Computed values

Calculations on shandite-type Rh3Pb2S2 (+1.6% (0001) biaxial strain) with TPSS yield a near-Fermi-level density of states (DOS, window half-width ≈ 0.2 eV) of 0.599 states/eV per atom.
With PBEsol+U, we obtain for orthorhombic TbNiC2 [Amm2] a near-Fermi-level density of states (DOS, window half-width ≈ 0.2 eV) of 0.324 states/eV per atom, an average Fermi velocity of 3.561 10⁵ m/s, a spin polarisation in the vicinity of the Fermi level of 12.09 % and a maximum spin magnetic moment on a single atom of 5.947 μB.